Simulation summary

Sr12As5N2 in C2/m, #12 was studied in r2SCAN+rVV10, where its ρλ along the worst axis equals 154 ×10⁻¹⁶ Ω m² and its transport spin polarization equals -2 %. Within r²SCAN, CaMg2Pd4Sn in R-3m is found to have a ρλ along the worst axis of 17.4 ×10⁻¹⁶ Ω m². ScFe3B2 in P6/mmm, #191 was studied in r²SCAN, where its ρλ along the worst axis equals 26.0 ×10⁻¹⁶ Ω m² and its transport spin polarization equals 33 %. Within r²SCAN, Au4Al in Cmmm, #65 is found to have a ρλ along the worst axis of 11.9 ×10⁻¹⁶ Ω m². Sc6Mn2Sb in Immm, #71 was studied in r²SCAN, where its ρλ along the worst axis equals 95.9 ×10⁻¹⁶ Ω m². LaRu in P6_3/mmc, #194 was studied in r²SCAN, where its ρλ along the worst axis equals 31.3 ×10⁻¹⁶ Ω m². Sc4SnS2 in Cmcm, #63 was studied in r²SCAN, where its ρλ along the worst axis equals 35.5 ×10⁻¹⁶ Ω m². Nb5GaSi2 in I4/mcm, #140 was studied in r²SCAN, where its ρλ along the worst axis equals 21.2 ×10⁻¹⁶ Ω m². Within r²SCAN, Cu2Cr3GeS8 in R-3m, #166 is found to have a ρλ along the worst axis of 167 ×10⁻¹⁶ Ω m². Y3Ni7B2 in R-3m, #166 was studied in r²SCAN, where its ρλ along the worst axis equals 18.4 ×10⁻¹⁶ Ω m². Within r²SCAN, Ba2Rh4SnSb3 in P-4m2, #115 is found to have a ρλ along the worst axis of 39.2 ×10⁻¹⁶ Ω m². Within r²SCAN, Mg3Ir4Al in P4/mmm, #123 is found to have a ρλ along the worst axis of 13.4 ×10⁻¹⁶ Ω m². YRhZn2 in Cmcm, #63 was studied in r²SCAN, where its ρλ along the worst axis equals 32.1 ×10⁻¹⁶ Ω m². FeCo2Ir in P4/mmm, #123 was studied in r²SCAN, where its ρλ along the worst axis equals 7.32 ×10⁻¹⁶ Ω m² and its transport spin polarization equals 29 %. Gd2ZnGa3 in Cm, #8 was studied in r²SCAN, where its ρλ along the worst axis equals 37.2 ×10⁻¹⁶ Ω m² and its transport spin polarization equals 36 %. ordered Sr0.5Ca2.5Mg in Immm, #71 was studied in r²SCAN, where its ρλ along the worst axis equals 21.9 ×10⁻¹⁶ Ω m² and its transport spin polarization equals 2 %. SrAu2Al2 in I4/mmm, #139 was studied in r²SCAN, where its ρλ along the worst axis equals 13.0 ×10⁻¹⁶ Ω m². Bi2AmO4Br in P4/mmm, #123 was studied in r²SCAN, where its ρλ along the worst axis equals 954 ×10⁻¹⁶ Ω m². Mg2RhGa6 in P-3m1 was studied in r²SCAN, where its ρλ along the worst axis equals 15.4 ×10⁻¹⁶ Ω m². Ag4SnF10 in I4/m, #87 was studied in r²SCAN, where its ρλ along the worst axis equals 512 ×10⁻¹⁶ Ω m² and its transport spin polarization equals -100 %. CoRhIr in Imm2 was studied in r²SCAN, where its ρλ along the worst axis equals 7.36 ×10⁻¹⁶ Ω m² and its transport spin polarization equals -26 %. BaPtGe2Si in I4mm, #107 was studied in r²SCAN, where its ρλ along the worst axis equals 19.2 ×10⁻¹⁶ Ω m². Within r²SCAN, Fe3Se4 (triiron tetraselenide) in P-1, #2 is found to have a ρλ along the worst axis of 123 ×10⁻¹⁶ Ω m² and a transport spin polarization of 25 %. Zr2Ni4GaSb in P-3m1, #164 was studied in r²SCAN, where its ρλ along the worst axis equals 36.8 ×10⁻¹⁶ Ω m². BaRhZn2 in R-3m, #166 was studied in r²SCAN, where its ρλ along the worst axis equals 50.1 ×10⁻¹⁶ Ω m². PdCuGe in C2/m was studied in r²SCAN, where its ρλ along the worst axis equals 19.5 ×10⁻¹⁶ Ω m². Within r²SCAN, Sc6GeP2Se3 in C2/m is found to have a ρλ along the worst axis of 25.8 ×10⁻¹⁶ Ω m². Within r²SCAN, V3Mo2Cr in Cmmm, #65 is found to have a ρλ along the worst axis of 12.7 ×10⁻¹⁶ Ω m². Within r2SCAN+rVV10, MgNi2Bi4 in Cmcm, #63 is found to have a ρλ along the worst axis of 35.2 ×10⁻¹⁶ Ω m². Within r²SCAN, CaNiAl3 in P2_1/m, #11 is found to have a ρλ along the worst axis of 24.2 ×10⁻¹⁶ Ω m². Within r²SCAN, Ba2NiIr3Sn4 in P-4m2 is found to have a ρλ along the worst axis of 70.1 ×10⁻¹⁶ Ω m². K8SrPo6 in I-42m, #121 was studied in r2SCAN+rVV10, where its ρλ along the worst axis equals 377 ×10⁻¹⁶ Ω m².